Computed values

Li₂O₂Pd (space group Immm), at 600 kelvin / DFT-r2SCAN / κ-weighted median phonon group velocity for transport along the least conductive direction: 2.2 km s⁻¹ / median heat-carrier lifetime in the least thermally conductive direction: 6.1 ps
chalcopyrite AgAlTe₂ / r2SCAN+rVV10 / avg. on-site spring constant k of Ag: 52 N/m / avg. on-site spring constant k of Al: 135 N/m / avg. on-site spring constant k of Te: 121 N/m